We ran PBE+D3(BJ) on ordered AlSe0.5S0.5 [P-6m2] ((0001)-plane biaxial strain: +0.8%) and found that its average volume per atom is 23.2 Å^3/atom.

We ran SevenNet-l3i5 (machine-learned potential) on Ag2Cu7Sn2In [P3m1] and found that its E_form is 0.05 eV/atom.

When PdCo3Ge2Si2 [Pm] is calculated with PBEsol, the E_form is -0.46 eV/atom.

When hexagonal Co2Ge [P63/mmc] is calculated with PBE, the D(E) averaged from about 0.2 eV below to about 0.2 eV above E_F is 1.118 states/eV per atom.

We ran LDA on Al7CCl12 [R-3] (pressurized to 8 GPa) and found that its average volume per atom is 16.6 Å^3/atom.

We ran LDA on ordered Ga0.5Al0.5P [P3m1] and found that its average volume per atom is 19.8 Å^3/atom.

We ran rigid-ion Morse (force field) on ordered MgGe0.5Si0.5O3 [R3] and found that its average volume per atom is 9.6 Å^3/atom.

We ran HSE06@PBE on CsLiZnF4 [P4/mmm] (pressurized to 8 GPa) and found that its theoretical smallest direct gap is 7.937 eV.

We ran MACE-MPA-0 (machine-learned potential) on CoCuAl2 [P3m1] and found that its stiffness matrix element C44 is 43.17 GPa.

When RuO2 [P42/mnm] is calculated with PBE, the D(E) averaged from about 0.2 eV below to about 0.2 eV above E_F is 0.606 states/eV per atom.

We ran PET-MAD-S 1.6 (machine-learned potential) on PbZrO3 [P4mm] (-2.25% biaxial strain parallel to (001), zero out-of-plane strain) (remark: without LO-TO splitting) and found that its highest Γ-point phonon frequency is 608 cm^-1.

When ordered PbSe0.875Te0.125 [C2/m] ((100)-plane biaxial strain: -1%) is calculated with HSEsol, the theoretical bandgap is 0.54 eV.

When Ba2ZrTiO6 [P4/mmm] (at 4 GPa) is calculated with PBEsol, the relative volume variation is -2.219 %.

When LiCl [F-43m] is calculated with vdW-DF, the total energy with respect to the I4/mmm structure is -62.54 meV/atom.

When Cu3In2AlO6 [C2/m] ((010)-plane biaxial strain: +4.5%) is calculated with PBEsol (remark: doubtful), the energy difference ΔE with respect to the unstrained lattice is 47.52 meV/atom.

We ran GLLB-SC on In5AlSb6 [P-4m2] (pressurized to 6 GPa) and found that its harmonic average of the effective mass of holes over crystal directions is 0.110 m₀.